[HSE06 on r2SCAN geometries] amorphous InGaZnO4 (a-InGaZnO4), O atom (bonded to 1 In and 2 Ga; 3.13 Å from the defect) at an O vacancy (charge 0; the missing O was bonded to 3 In and 1 Zn; nearest metals In at 1.3 Å, In at 2.1 Å, Zn at 2.2 Å, In at 2.9 Å and Ga at 3.0 Å) (remark: such values missed their lab check; a learned potential made the glass): ¹⁷O C_Q = 5.82 MHz